Simulation summary

r2SCAN gives Sc5CoZn4 in P4/mmm (remark: metallic, and in good metals electrons carry most of the heat) a ratio of bulk modulus to shear modulus of 1.59, a longitudinal speed of sound of 5.56 km s⁻¹, a transverse acoustic velocity of 3.25 km s⁻¹, an average sound speed v_avg of 3.61 km s⁻¹, a Debye temp. of 410 K and a κ_ph,min of 0.98 W/mK.

r2SCAN predicts that Nb6CoAs2 in P-62m (remark: metallic, and in good metals electrons carry most of the heat) has a ratio of bulk modulus to shear modulus of 2.47, a longitudinal speed of sound of 5.98 km s⁻¹, a transverse acoustic velocity of 3.07 km s⁻¹, an average sound speed v_avg of 3.43 km s⁻¹, a Debye temp. of 401 K and a κ_ph,min of 1.0 W/mK.

r2SCAN predicts that TaVCr in Imma (remark: metallic, and in good metals electrons carry most of the heat) has a ratio of bulk modulus to shear modulus of 2.37, a longitudinal speed of sound of 5.78 km s⁻¹, a transverse acoustic velocity of 3.00 km s⁻¹, an average sound speed v_avg of 3.36 km s⁻¹, a Debye temp. of 412 K and a κ_ph,min of 1.1 W/mK.

r2SCAN predicts that ScFe6Ge4 in R-3m (remark: metallic, and in good metals electrons carry most of the heat) has a ratio of bulk modulus to shear modulus of 1.98, a longitudinal speed of sound of 5.62 km s⁻¹, a transverse acoustic velocity of 3.08 km s⁻¹, an average sound speed v_avg of 3.44 km s⁻¹, a Debye temp. of 429 K and a κ_ph,min of 1.2 W/mK.

r2SCAN predicts that LaNi2 in I4_1/amd (remark: metallic, and in good metals electrons carry most of the heat) has a ratio of bulk modulus to shear modulus of 4.11, a longitudinal speed of sound of 4.04 km s⁻¹, a transverse acoustic velocity of 1.73 km s⁻¹, an average sound speed v_avg of 1.95 km s⁻¹, a Debye temp. of 218 K and a κ_ph,min of 0.59 W/mK.

r2SCAN gives Pd2Au7 in P-31m (remark: metallic, and in good metals electrons carry most of the heat) a ratio of bulk modulus to shear modulus of 5.55, a longitudinal speed of sound of 3.39 km s⁻¹, a transverse acoustic velocity of 1.29 km s⁻¹, an average sound speed v_avg of 1.47 km s⁻¹, a Debye temp. of 170 K and a κ_ph,min of 0.51 W/mK.

r2SCAN predicts that TaNiAu in C2/m (remark: metallic, and in good metals electrons carry most of the heat) has a ratio of bulk modulus to shear modulus of 3.52, a longitudinal speed of sound of 4.28 km s⁻¹, a transverse acoustic velocity of 1.94 km s⁻¹, an average sound speed v_avg of 2.19 km s⁻¹, a Debye temp. of 264 K and a κ_ph,min of 0.75 W/mK.

r2SCAN gives CaMg3Ni in Cmmm (remark: metallic, and in good metals electrons carry most of the heat) a ratio of bulk modulus to shear modulus of 1.80, a longitudinal speed of sound of 5.40 km s⁻¹, a transverse acoustic velocity of 3.05 km s⁻¹, an average sound speed v_avg of 3.39 km s⁻¹, a Debye temp. of 359 K and a κ_ph,min of 0.81 W/mK.

r2SCAN predicts that MgNi7B3 in I4_1/amd (remark: metallic, and in good metals electrons carry most of the heat) has a ratio of bulk modulus to shear modulus of 2.55, a longitudinal speed of sound of 6.74 km s⁻¹, a transverse acoustic velocity of 3.42 km s⁻¹, an average sound speed v_avg of 3.84 km s⁻¹, a Debye temp. of 538 K and a κ_ph,min of 1.7 W/mK.

r2SCAN gives FeRh4ZnAl2 in P4/mmm (remark: metallic, and in good metals electrons carry most of the heat) a ratio of bulk modulus to shear modulus of 1.93, a longitudinal speed of sound of 6.25 km s⁻¹, a transverse acoustic velocity of 3.46 km s⁻¹, an average sound speed v_avg of 3.86 km s⁻¹, a Debye temp. of 485 K and a κ_ph,min of 1.3 W/mK.

r2SCAN predicts that Rb4P2S6·6H2O in P2_1/c has a ratio of bulk modulus to shear modulus of 1.90, a longitudinal speed of sound of 3.48 km s⁻¹, a transverse acoustic velocity of 1.94 km s⁻¹, an average sound speed v_avg of 2.16 km s⁻¹, a Debye temp. of 254 K and a κ_ph,min of 0.64 W/mK.

r2SCAN gives Y6N3SeS2 in C2/m (remark: metallic, and in good metals electrons carry most of the heat) a ratio of bulk modulus to shear modulus of 1.50, a longitudinal speed of sound of 6.48 km s⁻¹, a transverse acoustic velocity of 3.85 km s⁻¹, an average sound speed v_avg of 4.26 km s⁻¹, a Debye temp. of 483 K and a κ_ph,min of 1.1 W/mK.

r2SCAN gives BaY2GeN4 in Cmcm a ratio of bulk modulus to shear modulus of 1.58, a longitudinal speed of sound of 6.45 km s⁻¹, a transverse acoustic velocity of 3.78 km s⁻¹, an average sound speed v_avg of 4.19 km s⁻¹, a Debye temp. of 501 K and a κ_ph,min of 1.3 W/mK.

r2SCAN gives Pt6AlSn in P4/mmm (remark: metallic, and in good metals electrons carry most of the heat) a ratio of bulk modulus to shear modulus of 2.87, a longitudinal speed of sound of 4.40 km s⁻¹, a transverse acoustic velocity of 2.14 km s⁻¹, an average sound speed v_avg of 2.41 km s⁻¹, a Debye temp. of 288 K and a κ_ph,min of 0.78 W/mK.

r2SCAN+rVV10 predicts that Y6Pt2Te3Se in C2/m (remark: metallic, and in good metals electrons carry most of the heat) has a ratio of bulk modulus to shear modulus of 2.12, a longitudinal speed of sound of 3.99 km s⁻¹, a transverse acoustic velocity of 2.14 km s⁻¹, an average sound speed v_avg of 2.39 km s⁻¹, a Debye temp. of 238 K and a κ_ph,min of 0.51 W/mK.

r2SCAN gives Ta2Cr3Ga in R-3m (remark: metallic, and in good metals electrons carry most of the heat) a ratio of bulk modulus to shear modulus of 2.31, a longitudinal speed of sound of 5.63 km s⁻¹, a transverse acoustic velocity of 2.95 km s⁻¹, an average sound speed v_avg of 3.30 km s⁻¹, a Debye temp. of 408 K and a κ_ph,min of 1.1 W/mK.